First-principles data

| Compound | System | Method | Remark | Result |
|---|---|---|---|---|
| clean Mo(110) surface | MoOF4 adsorbed on a full inhibitor layer of aniline (bound by aniline → C6H6N* + ½ H2; 2.6 per nm²), 1.54 nm² slab cell, gas phase at 10 Pa | transition-state theory on r2SCAN+rVV10 | not checked against measurements; each molecule is taken to wait as the bound ion; the adsorbed precursor is ionized, so this holds only at about one per cell; with estimated vibrations | log10 of the equilibrium fractional coverage by the intact molecule, ignoring reactions (400 °C) -0.1 |
| a-Si3N4 slab terminated by NH2 (4.3 nm⁻²) and NH (4.3 nm⁻²) | bis(cyclopentadienyl)ruthenium adsorbed on a full inhibitor layer of acetylacetone (enol) (bound by Hacac + NH2* → C5H7O2* + NH3; 3.4 per nm²), 1.16 nm² slab cell, gas phase at 10 Pa | transition-state theory on r2SCAN+rVV10 | not checked against measurements; one patch of a glass that a learned potential made; the slab has a lower form; with estimated vibrations | log10 of the equilibrium fractional coverage by the intact molecule, ignoring reactions (250 °C) -7.1 |
| TiN(111), with a full layer of O in the places of the next N, and H on one O in three | MoF6 adsorbed, 0.93 nm² cell, gas at 10 Pa | transition-state theory on r2SCAN+rVV10 | not checked against measurements; includes a rearrangement of the surface | log10 of the equilibrium fractional coverage by the intact molecule, ignoring reactions (250 °C) 0.0 |
| clean Cu(111) surface | HfCl4 adsorbed on a full inhibitor layer of 2,2,6,6-tetramethyl-3,5-heptanedione (enol) (bound by Hthd → C11H19O2* + ½ H2; 1.3 per nm²), less one molecule per cell,, 1.48 nm² slab cell, gas phase at 10 Pa | transition-state theory on rev-vdW-DF2//r2SCAN+rVV10 | not checked against measurements; with estimated vibrations | log10 of the equilibrium fractional coverage by the intact molecule, ignoring reactions (250 °C) -3.3 |